Relaxed structures from a DFT study of these cases:
- Sn on Ga's site with added F near the interface of amorphous HfO2 on amorphous InGaZnO4
- Sn on Ga's site near the interface of amorphous HfO2 on amorphous InGaZnO4

They can include metastable forms and reference structures, such as a clean host or a free molecule. Learned potentials proposed many of the starting structures, and made any amorphous part.

A periodic cell (FGa19Hf40In20O160SnZn20), relaxed in r2SCAN:
261
Lattice="11 0 0 0 11 0 0 0 26.3517" pbc="T T T"
O 7.87 1.052 0.068
O 6.042 8.404 0.12
In 1.727 9.318 0.225
O 4.378 5.703 0.443
O 5.188 0.09 0.476
Ga 0.868 4.347 0.711
O 3.43 8.265 0.679
In 9.531 2.163 0.877
O 10.38 5.605 0.877
Zn 5.237 2.029 0.991
O 0.206 7.966 1.13
O 7.622 9.781 1.545
Zn 6.96 7.484 1.587
O 7.169 5.42 1.688
In 4.847 9.562 1.821
In 9.691 9.556 1.849
In 1.883 1.047 1.885
O 0.746 10.293 1.852
O 0.754 2.845 1.974
O 1.831 5.365 2.002
Zn 7.259 0.598 2.072
O 3.655 2.162 2.188
Ga 8.991 5.515 2.204
In 3.631 6.596 2.195
O 8.766 7.449 2.305
O 6.605 2.417 2.372
Ga 0.647 6.779 2.484
O 9.222 3.672 2.612
O 9.246 0.88 2.651
O 5.345 7.739 2.795
O 3.21 10.455 2.828
Zn 2.943 3.778 2.893
Zn 6.185 4.209 2.906
O 1.99 7.823 3.149
O 5.845 10.853 3.415
O 4.502 4.876 3.482
O 10.446 5.936 3.639
Ga 1.631 9.622 3.557
Zn 4.247 0.958 3.692
Zn 8.159 2.458 3.827
In 0.094 3.855 3.76
O 10.301 9.292 3.92
O 1.221 0.626 4.077
In 9.091 7.602 4.506
In 10.183 0.377 4.566
O 1.975 3.969 4.587
O 7.632 5.983 4.555
In 5.766 7.148 4.754
Ga 6.823 10.366 4.864
O 6.794 3.262 5.023
O 3.661 6.778 4.989
O 7.258 8.634 5.012
O 10.166 2.641 5.149
O 8.167 0.652 5.24
O 3.759 1.759 5.381
O 2.057 9.438 5.426
In 3.627 4.754 5.568
Ga 7.252 4.795 5.912
In 2.023 0.645 6.047
Zn 5.46 2.158 6.048
Ga 2.983 8.008 6.115
O 5.968 0.093 6.357
O 5.609 5.548 6.361
O 9.908 7.531 6.454
O 10.953 10.76 6.472
O 4.735 8.485 6.71
Zn 0.371 8.815 6.719
Ga 10.644 3.067 6.878
Ga 7.763 0.997 7.077
O 0.089 4.776 7.368
O 8.346 4.913 7.396
O 1.8 7.441 7.385
O 1.033 1.958 7.537
Ga 4.829 10.16 7.461
O 3.194 4.349 7.601
Ga 9.781 6.106 7.559
O 9.23 2.176 7.732
O 6.512 2.289 7.68
Zn 5.573 6.994 7.707
O 3.1 10.764 7.689
Zn 1.734 5.638 8.091
O 8.437 10.63 8.116
In 10.421 0.417 8.401
O 7.172 7.311 8.713
Zn 2.197 2.693 8.838
O 0.583 9.549 8.806
In 7.885 3.473 8.941
O 5.653 10.455 9.072
Ga 4.332 4.495 9.212
O 4.539 6.338 9.182
Ga 2.348 9.934 9.188
O 10.287 6.659 9.299
In 7.551 9.221 9.305
Zn 5.627 1.452 9.395
O 4.05 2.665 9.47
O 3.65 8.732 9.742
O 6.182 4.427 10.021
O 2.352 5.352 10.027
Ga 10.918 8.318 10.046
O 7.345 1.883 10.224
O 10.313 0.884 10.373
Ga 3.138 7.044 10.466
O 2.615 0.068 10.589
O 9.142 3.934 10.562
In 6.342 6.58 10.574
O 9.296 9.012 10.573
O 1.53 2.679 10.727
Ga 9.682 5.671 10.764
O 1.429 7.874 11.011
Sn 4.699 9.972 11.039
O 6.416 8.832 11.092
In 8.526 0.63 11.342
O 5.188 0.882 11.334
Zn 0.856 0.583 11.542
In 3.432 1.929 11.518
Ga 1.695 4.342 11.565
O 8.222 6.423 11.583
Zn 6.716 3.194 11.722
O 4.533 6.707 11.762
O 0.055 5.203 11.886
O 3.501 3.982 12.077
In 9.805 3.228 12.515
In 8.701 8.392 12.565
O 0.486 9.967 12.571
O 3.953 9.263 12.74
O 7.941 2.099 12.867
Ga 4.459 5.275 12.886
Ga 1.187 8.328 12.926
O 8.53 10.449 12.979
O 10.856 1.577 13.111
O 6.17 4.498 13.103
O 2.704 1.092 13.301
O 10.497 7.481 13.318
O 2.095 6.712 13.448
O 1.22 3.905 13.549
F 6.038 10.701 13.518
Zn 5.599 8.577 13.567
Zn 7.709 5.795 13.685
O 7.206 7.647 13.751
Zn 10.334 10.733 13.903
O 9.401 4.656 13.959
Hf 0.297 5.727 14.109
Zn 3.224 10.378 14.153
Hf 1.457 2.13 14.471
Hf 7.354 0.847 14.619
O 4.308 5.56 14.714
O 1.87 8.857 14.789
O 5.644 2.244 15.095
Hf 3.047 7.187 15.29
O 4.757 8.32 15.348
Hf 5.679 4.224 15.395
O 8.933 10.859 15.41
O 0.651 0.319 15.49
O 7.353 5.196 15.622
O 8.432 2.376 15.671
O 1.694 5.69 15.813
O 2.877 2.653 15.86
O 0.077 2.806 15.896
O 10.24 6.014 15.876
O 6.157 10.908 16.043
O 3.346 10.787 16.05
Hf 9.193 4.264 16.157
Hf 9.96 1.168 16.535
Hf 4.556 1.275 16.574
Hf 1.304 9.751 16.716
O 7.528 8.03 16.94
Hf 5.866 9.066 16.869
O 10.814 8.268 17.133
O 2.419 7.872 17.162
O 5.404 4.3 17.336
Hf 0.607 6.415 17.419
Hf 1.769 3.358 17.489
O 10.892 4.346 17.635
O 10.461 10.619 17.819
O 8.313 4.646 17.929
O 5.084 7.423 17.944
O 5.858 1.517 18.121
Hf 9.051 8.766 18.143
Hf 6.749 6.119 18.154
O 9.32 2.001 18.28
O 3.472 2.298 18.288
O 2.251 10.285 18.355
O 2.114 5.156 18.551
O 5.082 9.944 18.605
O 7.943 10.39 18.588
O 1.025 1.992 18.673
Hf 3.526 8.519 19.031
Hf 5.218 3.249 19.173
O 8.111 7.199 19.21
Hf 9.818 3.804 19.282
O 10.59 6.138 19.304
Hf 9.655 0.451 19.626
Hf 2.55 0.859 19.694
O 5.83 5.318 19.708
O 1.66 7.789 19.713
Hf 6.302 0.279 19.783
O 9.981 8.914 19.985
O 6.833 2.545 20.212
O 4.547 1.29 20.414
Hf 1.378 5.776 20.366
O 8.622 4.804 20.517
O 0.487 0.186 20.615
O 2.965 9.944 20.639
O 9.674 2.233 20.746
O 0.414 4.047 20.72
O 4.257 7.62 20.681
O 4.14 3.852 20.796
O 8.113 0.184 20.939
Hf 9.259 6.71 20.899
Hf 0.783 9.14 21.055
O 2.256 2.008 21.4
O 5.982 9.937 21.486
Hf 4.665 5.735 21.587
Hf 7.556 3.578 21.758
O 0.153 7.021 21.76
Hf 0.361 2.254 21.865
O 7.91 7.831 21.876
O 2.543 5.937 21.985
Hf 4.12 2.348 22.322
O 6.5 5.223 22.288
Hf 4.169 9.233 22.265
Hf 7.892 9.785 22.401
O 2.07 8.69 22.622
O 10.075 9.554 22.579
O 4.012 0.234 22.854
O 6.161 2.445 22.897
O 8.935 5.609 22.859
O 5.078 7.397 23.11
O 4.145 4.301 23.214
O 8.729 2.88 23.266
Hf 1.526 6.955 23.443
O 0.595 0.823 23.453
O 0.408 3.408 23.519
Hf 7.245 6.727 23.566
O 8.509 0.119 24.023
O 7.253 8.765 24.131
O 3.26 2.135 24.31
Hf 9.687 4.421 24.348
Hf 10.395 10.423 24.374
O 3.95 9.273 24.526
O 6.115 0.308 24.571
Hf 7.313 1.989 24.571
O 0.088 6.023 24.6
O 2.943 6.338 24.713
Hf 4.119 0.25 24.871
O 5.888 5.841 24.892
O 0.601 8.634 24.892
Hf 1.194 2.072 24.993
Hf 3.992 4.346 25.175
O 8.486 6.358 25.262
Hf 4.572 7.417 25.311
O 8.233 3.604 25.615
O 5.565 3.071 25.736
Hf 7.26 10.025 25.795
O 10.793 0.812 25.929
O 10.739 3.346 25.92
Hf 10.152 7.278 25.864
O 9.296 9.259 25.921
O 2.252 3.695 26.014
O 2.376 0.386 26.115
Zn 6.827 4.807 26.243

A periodic cell (FGa19Hf40In20O160SnZn20, charge +1, net moment 1 μB), relaxed in r2SCAN:
261
Lattice="11 0 0 0 11 0 0 0 26.3517" pbc="T T T"
O 7.851 1.05 0.048
O 6.037 8.401 0.091
In 1.74 9.352 0.222
O 5.199 0.095 0.439
O 4.366 5.729 0.457
Ga 0.918 4.404 0.696
O 3.425 8.259 0.724
In 9.489 2.21 0.852
O 10.424 5.657 0.92
Zn 5.286 2.036 0.983
O 0.21 8.034 1.097
O 7.619 9.785 1.539
Zn 7.022 7.552 1.577
O 7.199 5.456 1.692
In 4.865 9.601 1.815
In 9.713 9.63 1.842
O 0.764 10.356 1.826
In 1.908 1.092 1.895
O 1.947 5.501 1.878
O 0.896 2.966 2.013
Zn 7.296 0.614 2.078
O 3.711 2.17 2.169
O 6.69 2.454 2.325
Ga 9.011 5.541 2.267
O 8.822 7.488 2.301
Ga 0.642 6.799 2.409
In 3.623 6.729 2.455
O 9.29 0.872 2.609
O 9.262 3.68 2.617
Zn 2.934 3.802 2.803
O 5.425 7.801 2.79
O 3.213 10.475 2.808
Zn 6.209 4.218 2.88
O 1.907 7.876 3.186
O 4.519 4.881 3.404
O 5.859 10.898 3.395
O 10.494 5.954 3.629
Ga 1.598 9.686 3.566
Zn 4.236 0.969 3.701
In 0.12 3.874 3.807
Zn 8.183 2.489 3.858
O 10.374 9.348 3.909
O 1.238 0.693 4.078
O 2.026 4.089 4.514
O 7.737 6.001 4.521
In 9.192 7.639 4.506
In 10.211 0.418 4.589
O 3.747 6.87 4.814
In 5.895 7.238 4.76
Ga 6.865 10.413 4.825
O 6.776 3.287 5.026
O 7.371 8.702 4.976
O 8.184 0.712 5.212
O 10.145 2.665 5.165
O 3.765 1.786 5.375
O 2.162 9.528 5.397
In 3.705 4.827 5.467
Ga 7.301 4.822 5.88
Ga 3.038 8.044 6.011
In 2.063 0.67 6.076
Zn 5.463 2.168 6.057
O 6.004 0.089 6.332
O 5.675 5.645 6.26
O 9.908 7.55 6.479
O 0.018 10.749 6.467
O 4.796 8.463 6.65
Zn 0.417 8.803 6.746
Ga 10.556 3.079 6.925
Ga 7.753 0.952 7.088
O 1.844 7.435 7.242
O 0.079 4.788 7.307
O 8.378 4.826 7.367
O 0.964 1.968 7.546
O 3.305 4.579 7.466
Ga 9.748 6.092 7.548
Ga 4.929 10.11 7.467
O 6.459 2.207 7.739
Zn 5.593 6.969 7.702
O 3.229 10.79 7.708
O 9.164 2.143 7.768
Zn 1.728 5.635 7.969
O 8.516 10.546 7.997
In 10.435 0.385 8.406
O 7.274 7.166 8.627
O 0.628 9.491 8.776
In 7.793 3.444 9.006
O 5.879 10.21 9.027
Zn 1.888 2.401 9.135
Ga 4.194 4.597 9.142
O 4.513 6.514 9.214
In 7.749 9.061 9.17
Ga 2.357 10.091 9.197
Zn 5.404 1.611 9.331
O 10.34 6.631 9.265
O 3.788 2.798 9.495
O 6.056 4.484 9.768
O 3.557 8.907 9.934
O 2.378 5.425 9.993
Ga 10.988 8.268 10.027
O 1.952 0.544 10.184
O 10.065 0.87 10.359
O 7.053 1.962 10.412
O 9.247 3.892 10.435
In 6.373 6.471 10.502
Ga 3.15 7.111 10.489
O 9.366 8.925 10.559
Ga 9.691 5.637 10.702
O 4.662 0.687 10.845
O 1.24 2.869 10.929
Sn 5.033 9.804 10.981
O 1.437 7.857 11.084
O 6.649 8.649 11.055
In 8.335 0.65 11.387
Zn 0.57 0.453 11.538
In 3.198 1.924 11.533
Ga 1.712 4.522 11.572
O 8.219 6.318 11.555
O 4.566 6.733 11.813
O 0.042 5.292 11.902
Zn 6.639 2.948 12.059
O 3.444 3.98 12.113
In 10.055 3.206 12.379
In 8.654 8.344 12.514
O 0.283 9.864 12.577
O 4.38 9.425 12.815
O 8.242 2.162 12.907
Ga 4.464 5.241 12.874
F 6.004 1.02 13.033
Ga 1.072 8.267 12.98
O 8.225 10.388 12.975
O 10.889 1.463 13.144
O 6.146 4.435 13.136
O 2.723 1.022 13.329
O 10.415 7.442 13.408
O 2.048 6.656 13.454
O 1.137 3.855 13.584
Zn 7.806 5.659 13.628
Zn 5.602 8.213 13.598
O 7.27 7.496 13.78
Zn 10.185 10.687 13.902
O 9.443 4.561 13.964
Hf 0.24 5.68 14.148
Zn 3.332 10.334 14.159
Hf 1.43 2.062 14.476
Hf 7.34 0.981 14.617
O 4.29 5.565 14.695
O 1.906 8.85 14.719
O 5.656 2.321 15.244
Hf 3.001 7.137 15.286
O 4.738 8.227 15.365
O 8.916 10.877 15.372
O 0.644 0.292 15.518
Hf 5.661 4.281 15.459
O 7.371 5.167 15.62
O 8.401 2.361 15.728
O 1.671 5.646 15.844
O 6.071 10.841 15.794
O 2.865 2.603 15.869
O 0.078 2.773 15.93
O 10.212 5.995 15.92
O 3.324 10.73 16.064
Hf 9.181 4.245 16.181
Hf 9.957 1.14 16.543
Hf 4.507 1.259 16.572
Hf 1.317 9.739 16.703
Hf 5.853 9.062 16.833
O 7.512 8.027 16.953
O 2.408 7.859 17.15
O 10.81 8.261 17.129
O 5.397 4.402 17.4
Hf 0.59 6.404 17.441
Hf 1.746 3.347 17.48
O 10.878 4.33 17.664
O 10.447 10.602 17.827
O 8.299 4.649 17.965
O 5.087 7.441 17.973
O 5.856 1.507 18.077
Hf 9.05 8.765 18.139
Hf 6.748 6.14 18.198
O 9.324 1.996 18.289
O 3.474 2.298 18.28
O 2.232 10.268 18.362
O 5.068 9.969 18.547
O 2.104 5.144 18.564
O 7.927 10.393 18.558
O 1.03 1.974 18.676
Hf 3.526 8.517 19.027
Hf 5.218 3.25 19.155
O 8.122 7.216 19.236
Hf 9.799 3.802 19.303
O 10.588 6.138 19.328
Hf 9.661 0.447 19.626
Hf 2.545 0.855 19.678
O 1.67 7.78 19.716
Hf 6.304 0.275 19.751
O 5.869 5.333 19.781
O 9.978 8.922 19.99
O 6.835 2.548 20.183
O 4.552 1.291 20.393
Hf 1.38 5.763 20.374
O 0.494 0.185 20.623
O 8.635 4.817 20.574
O 2.977 9.943 20.633
O 0.411 4.04 20.737
O 4.269 7.636 20.699
O 9.681 2.218 20.751
O 4.14 3.86 20.768
O 8.103 0.183 20.915
Hf 9.264 6.73 20.923
Hf 0.79 9.137 21.046
O 2.258 2.008 21.382
O 5.974 9.943 21.467
Hf 4.669 5.742 21.581
Hf 7.508 3.592 21.746
O 0.159 7.032 21.772
Hf 0.366 2.24 21.858
O 7.882 7.83 21.898
O 2.549 5.954 21.992
Hf 4.117 2.332 22.279
Hf 4.166 9.246 22.255
O 6.482 5.231 22.375
Hf 7.891 9.804 22.392
O 2.074 8.696 22.619
O 10.062 9.564 22.576
O 3.999 0.24 22.843
O 6.145 2.435 22.875
O 8.939 5.682 22.914
O 8.701 2.921 23.237
O 4.134 4.299 23.163
O 5.088 7.403 23.162
O 0.617 0.832 23.459
O 0.397 3.409 23.519
Hf 1.516 6.972 23.451
Hf 7.237 6.767 23.588
O 8.514 0.153 23.994
O 7.267 8.79 24.126
O 3.289 2.172 24.293
Hf 9.72 4.413 24.32
Hf 10.395 10.44 24.366
O 6.116 0.298 24.53
Hf 7.309 1.98 24.547
O 3.906 9.3 24.544
O 0.066 6.048 24.612
O 2.929 6.332 24.735
Hf 4.122 0.284 24.862
O 0.599 8.653 24.885
Hf 1.197 2.086 25.01
O 5.78 5.802 25.018
Hf 4.025 4.283 25.093
O 8.42 6.378 25.331
Hf 4.509 7.473 25.321
O 8.286 3.573 25.616
O 5.594 3.051 25.699
Hf 7.251 10.04 25.791
O 10.768 0.857 25.914
O 10.773 3.389 25.946
Hf 10.133 7.308 25.877
O 9.29 9.29 25.907
O 2.287 3.714 25.993
O 2.373 0.431 26.096
Zn 6.992 4.86 26.23

A periodic cell (FGa19Hf40In20O160SnZn20, charge +1, net moment 1 μB), relaxed in r2SCAN:
261
Lattice="11 0 0 0 11 0 0 0 26.3517" pbc="T T T"
O 7.85 1.028 0.037
O 6.041 8.381 0.067
In 1.736 9.349 0.209
O 5.194 0.08 0.452
O 4.364 5.72 0.462
Ga 0.907 4.395 0.71
O 3.417 8.255 0.737
In 9.471 2.199 0.859
O 10.418 5.65 0.926
Zn 5.28 2.023 0.991
O 0.207 8.03 1.095
O 7.604 9.764 1.534
Zn 7.021 7.535 1.558
O 7.194 5.436 1.699
In 4.861 9.588 1.827
In 9.707 9.632 1.829
O 0.77 10.341 1.824
In 1.911 1.077 1.915
O 1.941 5.49 1.885
O 0.908 2.957 2.03
Zn 7.287 0.59 2.077
O 3.715 2.153 2.184
O 6.702 2.438 2.316
Ga 9.004 5.526 2.271
O 8.819 7.475 2.288
Ga 0.635 6.789 2.402
In 3.62 6.714 2.456
O 9.29 0.842 2.592
O 9.263 3.665 2.629
Zn 2.93 3.788 2.81
O 5.428 7.782 2.779
O 3.217 10.45 2.836
Zn 6.205 4.196 2.891
O 1.905 7.852 3.19
O 4.517 4.871 3.406
O 5.861 10.881 3.401
O 10.491 5.945 3.628
Ga 1.591 9.658 3.564
Zn 4.243 0.952 3.713
In 0.126 3.876 3.815
Zn 8.172 2.473 3.854
O 10.375 9.334 3.894
O 1.245 0.656 4.078
O 2.032 4.084 4.526
O 7.752 5.991 4.518
In 9.196 7.635 4.494
In 10.208 0.405 4.572
In 5.909 7.224 4.745
O 3.767 6.865 4.83
Ga 6.861 10.406 4.839
O 6.764 3.288 5.012
O 7.376 8.694 4.978
O 8.177 0.721 5.19
O 10.179 2.622 5.15
O 3.763 1.762 5.381
O 2.112 9.467 5.418
In 3.719 4.814 5.473
Ga 7.31 4.81 5.873
Ga 3.059 8.024 6.043
In 2.063 0.633 6.071
Zn 5.437 2.178 6.091
O 6.007 0.093 6.342
O 5.691 5.642 6.255
O 10.989 10.74 6.449
O 9.955 7.52 6.453
O 4.805 8.481 6.675
Zn 0.454 8.788 6.692
Ga 10.639 3.007 6.901
Ga 7.759 0.981 7.064
O 0.135 4.733 7.208
O 1.881 7.372 7.27
O 8.376 4.847 7.375
O 3.361 4.461 7.47
Ga 9.821 6.032 7.478
Ga 4.931 10.131 7.491
O 1.022 1.911 7.557
O 6.49 2.243 7.72
Zn 5.61 6.972 7.682
O 3.209 10.75 7.687
O 9.211 2.139 7.752
Zn 1.781 5.548 7.949
O 8.483 10.549 7.958
In 10.422 0.329 8.396
O 7.219 7.241 8.674
O 0.678 9.467 8.722
In 7.85 3.421 8.964
Zn 2.027 2.28 9.119
O 5.796 10.392 9.09
Ga 4.236 4.523 9.171
O 4.55 6.415 9.167
O 10.391 6.476 9.215
In 7.696 9.147 9.201
Ga 2.395 10.031 9.204
Zn 5.506 1.459 9.417
O 3.925 2.709 9.518
O 2.403 5.371 9.939
Ga 0.013 8.155 9.866
O 3.651 8.893 9.939
O 6.137 4.431 9.967
O 2.149 0.495 10.225
O 10.12 0.791 10.347
O 7.193 1.907 10.342
Ga 3.188 7.078 10.416
O 9.407 8.78 10.408
In 6.362 6.527 10.528
O 9.145 3.873 10.569
Ga 9.685 5.617 10.71
O 1.344 2.813 10.887
O 1.453 7.808 10.959
O 6.657 8.769 11.074
O 4.913 0.798 11.224
Sn 4.984 9.854 11.163
Zn 0.637 0.527 11.502
In 8.383 0.67 11.48
Ga 1.692 4.496 11.511
In 3.283 1.983 11.585
O 8.218 6.321 11.556
O 4.559 6.752 11.736
Zn 6.737 3.289 11.756
O 0.05 5.28 11.896
O 3.42 4.062 12.13
In 8.68 8.288 12.42
In 9.899 3.259 12.532
O 9.017 10.255 12.745
Ga 1.201 8.257 12.848
O 1.066 10.071 12.754
Ga 4.423 5.347 12.898
O 4.184 9.351 12.908
O 7.968 2.166 12.952
O 10.857 1.541 13.104
O 6.127 4.527 13.13
F 6.5 10.874 13.156
O 10.519 7.54 13.308
O 2.776 1.244 13.433
O 2.127 6.708 13.446
O 1.087 3.92 13.65
Zn 7.704 5.778 13.72
O 7.242 7.631 13.737
Zn 5.652 8.551 13.867
Zn 10.461 10.654 13.89
O 9.39 4.68 13.982
Zn 2.912 10.37 14.03
Hf 0.283 5.773 14.151
Hf 1.364 2.151 14.513
Hf 7.167 1.048 14.705
O 4.302 5.613 14.732
O 1.816 8.776 14.898
O 5.477 2.312 15.16
O 8.694 10.953 15.343
Hf 5.633 4.287 15.447
Hf 3.048 7.221 15.369
O 0.471 0.275 15.493
O 4.775 8.296 15.564
O 7.328 5.218 15.664
O 8.268 2.468 15.764
O 1.675 5.728 15.843
O 2.752 2.665 15.945
O 10.939 2.772 15.945
O 10.223 6.033 15.915
O 5.897 10.887 15.887
O 3.076 10.827 16.032
Hf 9.167 4.297 16.19
Hf 9.778 1.149 16.512
Hf 4.375 1.23 16.576
Hf 1.261 9.753 16.718
O 7.525 7.846 16.956
Hf 5.976 9.145 17.058
O 10.782 8.256 17.173
O 2.414 7.848 17.259
O 5.36 4.419 17.39
Hf 0.595 6.423 17.456
Hf 1.683 3.324 17.572
O 10.848 4.348 17.69
O 10.25 10.598 17.784
O 8.292 4.642 17.988
O 5.799 1.557 18.061
O 5.152 7.538 18.125
Hf 8.995 8.707 18.147
Hf 6.757 6.141 18.177
O 9.236 1.952 18.32
O 3.4 2.281 18.336
O 7.506 10.112 18.338
O 2.091 10.264 18.429
O 2.085 5.129 18.596
O 4.847 10.098 18.561
O 0.924 1.945 18.755
Hf 3.489 8.536 19.063
Hf 5.187 3.272 19.155
Hf 9.761 3.739 19.304
O 8.119 7.192 19.295
O 10.571 6.181 19.354
Hf 6.257 0.306 19.702
Hf 9.808 0.423 19.652
Hf 2.535 0.829 19.728
O 5.85 5.317 19.785
O 1.65 7.776 19.774
O 9.973 9.094 19.948
O 6.798 2.542 20.196
O 4.532 1.292 20.424
Hf 1.351 5.766 20.393
O 8.625 4.762 20.59
O 8.116 0.087 20.714
O 0.552 0.201 20.706
O 4.246 7.644 20.75
O 2.957 9.94 20.676
O 9.692 2.174 20.781
O 4.117 3.866 20.782
O 0.362 4.053 20.752
Hf 9.242 6.653 20.962
Hf 0.781 9.13 21.083
O 2.251 2.041 21.401
O 5.971 9.972 21.478
Hf 4.649 5.742 21.578
Hf 7.451 3.599 21.763
O 0.123 7.05 21.798
Hf 0.364 2.264 21.888
O 7.893 7.83 21.901
O 2.52 5.943 22.011
Hf 4.1 2.338 22.294
Hf 4.163 9.247 22.282
Hf 7.891 9.81 22.331
O 6.462 5.256 22.384
O 2.072 8.686 22.65
O 10.07 9.583 22.561
O 3.98 0.242 22.863
O 6.125 2.43 22.895
O 8.915 5.679 22.928
O 8.675 2.941 23.236
O 4.127 4.303 23.174
O 5.091 7.423 23.2
O 0.612 0.843 23.481
O 0.382 3.422 23.549
Hf 1.498 6.964 23.467
Hf 7.221 6.792 23.606
O 8.506 0.183 23.933
O 7.287 8.82 24.096
O 3.28 2.179 24.312
Hf 9.7 4.411 24.339
Hf 10.371 10.45 24.361
O 6.103 0.299 24.542
Hf 7.307 1.969 24.549
O 0.041 6.046 24.625
O 3.884 9.304 24.575
O 2.908 6.323 24.749
Hf 4.112 0.289 24.877
O 0.576 8.654 24.887
Hf 1.186 2.08 25.036
O 5.76 5.791 25.028
Hf 4.01 4.278 25.104
O 8.397 6.388 25.343
Hf 4.486 7.464 25.336
O 8.275 3.562 25.631
O 5.585 3.05 25.717
Hf 7.231 10.029 25.785
O 10.753 0.845 25.923
Hf 10.115 7.311 25.884
O 9.274 9.299 25.9
O 10.757 3.378 25.967
O 2.272 3.711 26.006
O 2.365 0.438 26.113
Zn 6.955 4.829 26.243
